Simulation summary

beta-Si3N4, Zr substituting for Si, charge -1, spin 1/2, about Cs symmetry, nucleus: Zr with 5 N at 2.02 to 2.70 Å, part of the defect and with the most spin; HSE06 hybrid DFT; net spin on the atom (in its Voronoi cell): 0.490 electrons; net s spin on the atom (in its PAW sphere): 0.037 electrons; net p spin on the atom (in its PAW sphere): 0.002 electrons; net d spin on the atom (in its PAW sphere): 0.330 electrons; net f spin on the atom (in its PAW sphere): 0.001 electrons
4H-SiC, Cr substituting for Si, 4H polytype, charge +1, spin 1/2, on the hexagonal site of Si, about C1 symmetry, nucleus: Si with 4 C at 1.87 to 1.91 Å, 3.1 Å from the atom with the most spin, the higher in isotropic coupling's size of 2 such; PBEsol on HSE06 geometries; net spin on the atom (in its Voronoi cell): 0.011 electrons
α-quartz SiO2, Fe substituting for Si, charge +1, spin 3/2, about C2 symmetry, nucleus: Fe with 4 O at 1.69 Å, part of the defect and with the most spin; r²SCAN on HSE06 geometries; net spin on the atom (in its Voronoi cell): 2.390 electrons
Si, defect pair of an Au substitutional and the O interstitial, charge 0, spin 1/2, about Cs symmetry, nucleus: Si with 4 Si at 2.33 to 2.36 Å, 4.72 Å from the atom with the most spin, mean of 2 alike; r²SCAN on HSE06 geometries; net spin on the atom (in its Voronoi cell): 0.017 electrons
monoclinic HfO2 in P21/c, No. 14, Li substituting for Hf, charge -2, spin 1/2, about C1 symmetry, nucleus: Hf with 7 O at 2.04 to 2.22 Å, 2.21 Å from the atom with the most spin; DD-PBE0 on HSE06 geometries (remark: this charge is never the stable one); net spin on the atom (in its Voronoi cell): -0.011 electrons
HfZrO4 in Pc, No. 7, oxygen–zirconium divacancy, polar orthorhombic phase, Hf and Zr in alternate (001) planes, charge -3, spin 1/2, on the O site with 1 Hf and 2 Zr at a mean 2.11 Å, about C1 symmetry, nucleus: Hf with 7 O at 2.03 to 2.28 Å, 3.5 Å from the atom with the most spin; HSE06 hybrid DFT; net spin on the atom (in its Voronoi cell): 0.009 electrons; net s spin on the atom (in its PAW sphere): 0.001 electrons; net d spin on the atom (in its PAW sphere): 0.007 electrons
bixbyite In2O3, Sc substituting for In, charge +1, spin 1/2, on the In site with 6 O at a mean 2.19 Å, about C1 symmetry, nucleus: Sc with 6 O at 2.06 to 2.21 Å, part of the defect, 2.19 Å from the atom with the most spin; PBEsol on HSE06 geometries; net spin on the atom (in its Voronoi cell): -0.009 electrons
InP, In vacancy, charge -2, spin 1/2, about C3v symmetry, nucleus: In with 4 P at 2.51 to 2.59 Å, 4.9 Å from the atom with the most spin, mean of 6 alike; r²SCAN on HSE06 geometries; net spin on the atom (in its Voronoi cell): 0.000 electrons
Si2N2O in Cmc21, No. 36, Cu substituting for Si, charge -1, spin 1, about C1 symmetry, nucleus: Si with 1 O at 1.63 Å and 3 N at 1.69 to 1.74 Å, 3.14 Å from the atom with the most spin; PBEsol on HSE06 geometries; net spin on the atom (in its Voronoi cell): 0.007 electrons
rutile GeO2 in P42/mnm, Cu on Ge's site, charge -1, spin 1, about D2h symmetry, nucleus: Cu with 6 O at 1.94 to 1.96 Å, part of the defect and with the most spin; HSE06 hybrid DFT; net spin on the atom (in its Voronoi cell): 1.144 electrons; net s spin on the atom (in its PAW sphere): -0.006 electrons; net p spin on the atom (in its PAW sphere): -0.012 electrons; net d spin on the atom (in its PAW sphere): 1.164 electrons
rutile TiO2 in P42/mnm, Cu on Ti's site, charge +2, spin 5/2, about C1 symmetry, nucleus: O with 3 Ti at 1.91 to 2.03 Å, 3.51 Å from the atom with the most spin, mean of 2 alike; r²SCAN on HSE06 geometries (remark: a lower, rearranged state exists); net spin on the atom (in its Voronoi cell): 0.042 electrons
zinc blende SiGe, C interstitial, an ordered alloy, charge +1, spin 1/2, about C2v symmetry, nucleus: Si with 4 Ge at 2.38 to 2.40 Å, 5.39 Å from the atom with the most spin, mean of 4 alike; HSE06 hybrid DFT (remark: sensitive to the k-mesh); net spin on the atom (in its Voronoi cell): 0.013 electrons; net s spin on the atom (in its PAW sphere): 0.001 electrons; net p spin on the atom (in its PAW sphere): 0.005 electrons
GaN, Fe substituting for Ga, charge -1, spin 2, about Cs symmetry, nucleus: Fe with 4 N at 2.03 to 2.06 Å, part of the defect and with the most spin; DD-PBE0 on HSE06 geometries; net spin on the atom (in its Voronoi cell): 3.599 electrons
tetragonal SrTiO3, Cu substituting for Ti, charge -2, spin 1/2, about C1 symmetry, nucleus: Ti with 6 O at 1.86 to 2.06 Å, 3.84 Å from the atom with the most spin, mean of 2 alike; HSE06 hybrid DFT (remark: some of the distortion may be the host's own); net spin on the atom (in its Voronoi cell): 0.012 electrons; net s spin on the atom (in its PAW sphere): 0.002 electrons; net p spin on the atom (in its PAW sphere): 0.003 electrons; net d spin on the atom (in its PAW sphere): 0.013 electrons
monoclinic ZrO2 in P21/c, interstitial O next to interstitial O, charge +1, spin 1/2, about C1 symmetry, nucleus: Zr with 8 O at 2.10 to 2.28 Å, 2.22 Å from the atom with the most spin; HSE06 hybrid DFT; net spin on the atom (in its Voronoi cell): -0.012 electrons; net s spin on the atom (in its PAW sphere): -0.002 electrons; net p spin on the atom (in its PAW sphere): -0.001 electrons; net d spin on the atom (in its PAW sphere): -0.008 electrons
diamond (C), Cu substitutional, charge -2, spin 1/2, about Cs symmetry, nucleus: C with 4 C at 1.53 to 1.55 Å, 3.96 Å from the atom with the most spin, mean of 2 alike; r²SCAN on HSE06 geometries; net spin on the atom (in its Voronoi cell): 0.024 electrons
zinc-blende GaAs in F-43m, vacancy of As next to a vacancy of Ga, charge +1, spin 1/2, about Cs symmetry, nucleus: Ga with 4 As at 2.41 to 2.51 Å, 4.6 Å from the atom with the most spin, mean of 2 alike; PBEsol on HSE06 geometries (remark: sensitive to the k-mesh); net spin on the atom (in its Voronoi cell): 0.001 electrons